At the r²SCAN level, a Zn atom (bonded to 5 O at 1.89 to 2.40 Å) in indium zinc oxide (amorphous, 1 In per 2 Zn) (non-defective cell, melt-quench realization 4) (remark: such values missed their lab check; a learned potential made the glass) shows a quadrupole coupling C_Q of ⁶⁷Zn of -28.7 MHz and a field-gradient asymmetry η of 0.50.
According to r²SCAN, a Zn atom (bonded to 4 O at 1.89 to 2.03 Å) in gallium zinc oxide (amorphous, 2 Ga per 1 Zn) (non-defective cell, melt-quench realization 5) (remark: such values missed their lab check; a learned potential made the glass) has a quadrupole coupling C_Q of ⁶⁷Zn of -22.8 MHz and a field-gradient asymmetry η of 0.29.
At the LAK on r2SCAN geometries level, a Zn atom (bonded to 4 O; 3.51 Å from the defect) at an O vacancy (charge 0; the missing O was bonded to 1 In and 3 Zn; nearest metals Zn at 1.5 Å, Zn at 2.0 Å, Zn at 2.4 Å, In at 2.5 Å and Zn at 3.1 Å) in amorphous In-Zn oxide (In:Zn = 1:5) (remark: such values missed their lab check; a learned potential made the glass) shows a quadrupole coupling C_Q of ⁶⁷Zn of -9.3 MHz.
According to r²SCAN, a Zn atom (bonded to 4 O; 2.77 Å from the defect) at an O vacancy holding one H (charge +1; as H on metal; the missing O was bonded to 3 In and 1 Zn; nearest metals In at 2.0 Å, In at 2.1 Å, Zn at 2.5 Å, In at 2.6 Å and Zn at 3.2 Å) in amorphous mixed oxide of indium, gallium and zinc in the atomic proportions 2:1:3 (remark: such values missed their lab check; a learned potential made the glass; the sign means little, as η is near 1) has a quadrupole coupling C_Q of ⁶⁷Zn of 20.4 MHz and a field-gradient asymmetry η of 0.90.
At the r²SCAN level, a Zn atom (neighbours O at 1.91, 1.97 and 2.03 Å; H at 1.66 Å; nearest metal Zn at 2.83 Å; 1.66 Å from the defect) at an O vacancy holding one H (charge +1; as H on metal; the missing O was bonded to 4 Zn; nearest metals Zn at 1.7 Å, Zn at 1.9 Å, Zn at 2.1 Å, Zn at 2.4 Å and Zn at 3.4 Å) in gallium zinc oxide (amorphous, 1 Ga per 2 Zn) (remark: such values missed their lab check; a learned potential made the glass; the sign means little, as η is near 1) shows a quadrupole coupling C_Q of ⁶⁷Zn of 15.2 MHz and a field-gradient asymmetry η of 0.97.
At the LAK on r2SCAN geometries level, a Zn atom (bonded to 4 O; 2.50 Å from the defect) at interstitial H (charge -1; as a hydroxyl; nearest metals Zn at 2.2 Å, Zn at 2.4 Å, Zn at 2.5 Å, Zn at 2.5 Å and Zn at 2.6 Å) in amorphous In-Zn oxide (In:Zn = 1:3) (remark: such values missed their lab check; a learned potential made the glass; it may ionize in a larger cell; metals trap two of the electrons, and in HSE06 such forms are almost never as stable as charge +1; the sign means little, as η is near 1) shows a quadrupole coupling C_Q of ⁶⁷Zn of 18.0 MHz.
At the r²SCAN level, a Zn atom (bonded to 4 O at 1.95 to 1.99 Å) in gallium zinc oxide (amorphous, 1 Ga per 5 Zn) (non-defective cell, melt-quench realization 3) (remark: such values missed their lab check; a learned potential made the glass) shows a quadrupole coupling C_Q of ⁶⁷Zn of 7.2 MHz and a field-gradient asymmetry η of 0.74.